Bi2ScTiO6 (No. 146) by r2SCAN (remark: doubtful: it includes the strain energy of another functional's geometry) => mixing energy relative to BiScO3 and BiTiO3 in the R3c structure 15.80 meV/atom